Task: estimate the DD-PBE0 on HSE06 geometries result for C on O's site next to Mg on Zr's site in monoclinic ZrO2 (P21/c) (charge 0, spin 1, on the O site with 3 Zr at a mean 2.09 Å, about C1 symmetry, nucleus: Zr with 6 O at 2.11 to 2.20 Å and 1 C at 2.36 Å, 2.36 Å from the atom with the most spin).
Answer: ⁹¹Zr quadrupole coupling constant C_Q -43.4 MHz and net spin within the atom's Voronoi cell 0.097 electrons